Calculations on the Fe_C defect in zinc blende silicon carbide (Q = +2 e, N_unpaired = 2, Fe shifted off the lattice site (quasi-interstitial with adjacent vacancy), free-carrier scattering omitted) with r²SCAN + T-matrix and Boltzmann transport (remark: this method missed its lab check on dopants that give free carriers; the defect's scattering is probably a little low; leaves out scattering by the defect's spin or reorientation; may not be converged in the phonon mesh) yield a lattice thermal conductivity at 300 K (1e17 defects/cm³) of 502 W/(m K), a lattice thermal conductivity at 300 K (1e18 defects/cm³) of 477 W/(m K), a lattice thermal conductivity at 300 K (1e19 defects/cm³) of 367 W/(m K) and a lattice thermal conductivity at 300 K (1e20 defects/cm³) of 195 W/(m K).